Formula	Symmetry	Theory	Spread of the superconducting gap over the Fermi surface in r2SCAN [%]	Coherence length without defects in r2SCAN [nm]	London penetration depth without defects in r2SCAN [nm]	Product of λ and the phonons' mean square energy in r2SCAN [meV²]	Logarithmic mean energy of the phonons that couple in r2SCAN [meV]	Thermodynamic critical field at 0 K [mT]
HoYRu2B4	Pmc21	r2SCAN	47	5	138	1587	25.1	372